Simulation summary

r2SCAN+rVV10 gives the etch step (*O)2SiF2 + HF(g) → (*O)SiF3 + *OH (HF breaking the Si-O back bond, with a neighbouring group of the surface as the proton's relay) on hydroxylated α-quartz SiO₂(0001) surface with a geminal silanol density of 9.7 OH/nm² (1.44 nm² surface cell) (remark: not checked against measurements) an E_ads of the reactant prior to reaction (more negative = stronger binding) of -0.57 eV, a ΔE from the separated reactants to the product of -0.07 eV and a best-site reaction energy, ΔEr, with the separated reactants as the zero of energy of -0.45 eV.

rev-vdW-DF2//r2SCAN+rVV10 gives the reaction N2H4(g) → N2H3* + H* (dissociative adsorption; N2H3 goes to the Ga atom and H to the N atom) at two bonded surface atoms (bare Ga and bare N) on clean GaN(11-20) (1.14 nm² cell) (remark: not checked against measurements) an E(pre-reaction complex) − E(surface) − E(gas-phase reactant) of -1.98 eV and a ΔE_rxn (separated reactants → product) of -1.94 eV.

ωB97M-V//r2SCAN+rVV10 predicts that the ligand transfer F* + HI → I* + HF, which hands I to a top Zn atom (originally bonded to 4 F and 1 O) on (101̄0) surface of fluorinated wurtzite-type ZnO, 11.9 F atoms/nm² (1.34 nm² surface cell) (remark: not checked against measurements; the surface is metastable, as it has a lower form) has an E_ads of the reactant prior to reaction (more negative = stronger binding) of -0.36 eV, a reaction energy ΔE = E(separated products) − E(separated reactants) of -0.78 eV, an E(adsorbed products) − E(separated reactants) of -0.98 eV and a desorption energy of the product molecule of 0.20 eV.

HSE06-D3(BJ)//r2SCAN+rVV10 gives the etch step *Al + *OH + HF(g) → *Al-F + H2O(g) (HF turning OH into H2O) on slab of AlN(101̄0) with one OH adsorbed at each top-layer Al site and one H at each top-layer N site (0.93 nm² surface cell) (remark: not checked against measurements; the surface is metastable, as it has a lower form) an E_ads = E(surface + reactant) − E(surface) − E(reactant) of -0.73 eV, a reaction energy ΔEr (free reactants → free products) of -0.38 eV, a ΔE on going from isolated reactants to isolated products at the preferred site among those tested of -0.38 eV, a final-state energy relative to the separated reactants (products still adsorbed) of -0.73 eV and a desorption energy E_des of the volatile product of 0.35 eV.

HSE06-D3(BJ)//r2SCAN+rVV10 gives the reaction O-H* + AlMe3 → O-AlMe2* + CH4 (first ligand exchange) on amorphous InGaZnO4 with 6.9 OH per nm² (1.16 nm² cell) (remark: not checked against measurements; one patch of a glass that a learned potential made) an adsorption energy before reaction, E(adsorbed) − E(separated) of -1.87 eV, a net reaction energy including product desorption, from separated reactants to separated products of -3.03 eV, a best-site reaction energy including product desorption, from separated reactants to separated products (best of the sites found) of -3.23 eV, a reaction energy excluding product desorption (separated reactants to adsorbed products) of -3.32 eV and a desorption energy E_des (gaseous product) of 0.29 eV.

RPBE//r2SCAN+rVV10 predicts that the reaction H2(g) → H* + H* (dissociative adsorption; H goes to the In adatom and H to the In rest atom) at an adatom and the nearest rest atom (bare In and bare In) on clean In-adatom InN(0001)-(2×2) surface (1.30 nm² surface cell) (remark: not checked against measurements; its electronic state is in doubt) has an adsorption energy before reaction, E(adsorbed) − E(separated) of 0.08 eV.

HSE06-D3(BJ)//r2SCAN+rVV10 predicts that the ligand transfer F* + SiCl4 → Cl* + SiFCl3, which hands Cl to a top Al atom (originally bonded to 6 F; already with 2 Cl in place of as many F) on six-coordinate site of α-AlF₃(011̄2) (1.92 nm² surface cell) (remark: not checked against measurements) has an E_ads of the reactant prior to reaction (more negative = stronger binding) of -0.65 eV.

HSE06-D3(BJ)//r2SCAN+rVV10 predicts that the reaction BH3(g) → BH2* + H* (dissociative adsorption) at the two atoms of one dimer (bare Si and bare Si) on clean Si₀.₂₅Ge₀.₇₅(001)-(2×1) with ain-plane = a_Si (ε = −3.0%) (2.36 nm² surface cell) (remark: not checked against measurements; one random arrangement of the alloy) has an adsorption energy before reaction, E(adsorbed) − E(separated) of -2.06 eV and a ΔE_rxn from the separated reactants to the product of -1.99 eV.

RPBE//r2SCAN+rVV10 predicts that the etch step HF(g) → F (on 1 Ti) + H (on 1 Si) (HF breaking its H-F bond) on bare C54-TiSi2(001) (1.57 nm² surface cell) (remark: not checked against measurements; the surface is metastable, as it has a lower form) has an E_ads of the reactant prior to reaction (more negative = stronger binding) of -0.32 eV and a ΔE from the separated reactants to the product of -1.69 eV.

r2SCAN+rVV10 predicts that the etch step Cl(g) → Cl (on its neighbour Si), with the surface's Ge-Si (the named bond) parted (the first reaction of Cl• near the Ge-Si dimer bond of (*Si)2(*SiCl)GeCl; Ge in place of the reacting Si atom) on Si(100)-(2×1), with one Cl on each dimer atom (1.18 nm² cell) (remark: not checked against measurements; without the halogen atom's spin-orbit coupling) has an E_ads of the reactant prior to reaction (more negative = stronger binding) of -0.36 eV.

r2SCAN+rVV10 gives the etch step CHF3(g) → CHF2 (on 1 Pd) + F (on 3 Pd) (CHF3 breaking its C-F bond) on adsorbate-free Pd(111) (1.05 nm² surface cell) (remark: not checked against measurements; r2SCAN+rVV10's magnetism here may be an artefact) an E_ads of the reactant prior to reaction (more negative = stronger binding) of -0.32 eV and a ΔE from the separated reactants to the product of 0.21 eV.

r2SCAN+rVV10 predicts that the reaction SiHCl3(g) → SiHCl2* + Cl* (dissociative adsorption; the two halves go to the two atoms of one dimer) at whichever two nearby dimer atoms give the lowest path (bare Ge and bare Ge) on clean Si(001)-2×1, with its top layer of Ge (2.36 nm² cell) (remark: not checked against measurements) has an adsorption energy before reaction, E(adsorbed) − E(separated) of -0.42 eV and a ΔE_rxn from the separated reactants to the product of -1.66 eV.